- a free-standing (100) film of 8 cation layers cut from anatase (I41/amd) TiO2, 2×1 cell, with 4 × (O replaced by 2 F) on each face per 72 Å² cell: r2SCAN+rVV10 (remark: not checked against measurements) tensile surface stress along the 7.55 Å in-plane lattice vector (compression negative) 0.21 N/m, surface stress τ transverse to the 7.55 Å unit-cell edge (τ > 0 tensile) 0.35 N/m, abs. shear surface stress (along the 7.55 Å cell axis) 0.00 N/m